Calculated properties

crystal & case & functional & remark & result \\
\hline
the gas-phase ion-pair formation e⁻ + IrO2Br2 → IrO2Br⁺ + Br⁻ + e⁻ & - & r²SCAN-D4//ωB97X-D3(BJ) & not checked against measurements & E$_{th}$ (thermochemical, 0 K) 7.79 eV \\
clean Si(100)-p(2×2) with buckled dimers & N atom (bonded to O and Co, and to Si of the surface) of intact adsorbed Co(CO)3(NO), surface coverage 0.85 nm⁻² & PBEsol ΔSCF on r²SCAN+rVV10 geometries & its lab check passed, but had no case like this; less sure, as electrons probably drifted into a level that the hole pulls down & N 1s XPS peak position on a binding-energy scale zeroed at the adsorbate-free surface's vacuum level and calibrated with one measured line 403.15 eV \\
Si monovacancy near the interface between HfO$_{2}$ and Si(001) & 3.1 Å into the Si from interface 1, the upper (001) face of Si against HfO2, at a site bonded to 4 Si, Fermi level at the VBM of Si, against Si & DFT-HSE06 & one site in one model; includes a wider rearrangement of the stack; the carrier is trapped on other atoms nearby; not checked against measurements & E$_{form}$(q = +1) 2.60 eV \\
*CNH$_{2}$ → *CNH + *H on Mo$_{3}$Si(110) (Si-terminated) & - & harmonic transition-state theory on rev-vdW-DF2 & this method missed its lab check on barriers & log₁₀ of the forward rate constant k$_{f}$ (s⁻¹) at 200 °C 3.6; log₁₀ of the forward rate constant k$_{f}$ (s⁻¹) at 300 °C 5.3; log₁₀ of the forward rate constant k$_{f}$ (s⁻¹) at 400 °C 6.5; 300 °C reverse rate constant per site at unit coverages, log10(k/s⁻¹) 6.2 \\